DFT results

low-density a-InGaZnO₄ (ρ = 4.75 g/cm³), O atom (bonded to 1 In and 2 Ga; 2.74 Å from the defect) at an O vacancy holding two H (charge 0; as two H on metals; the missing O was bonded to 1 Ga and 2 Zn; nearest metals Ga at 1.8 Å, Zn at 2.0 Å, Zn at 2.8 Å, In at 2.9 Å and Ga at 3.7 Å); DFT (r2SCAN) (remark: such values missed their lab check; a learned potential made the glass); NQCC C_Q for ¹⁷O: 4.60 MHz; asymmetry parameter of the nuclear quadrupole interaction: 0.32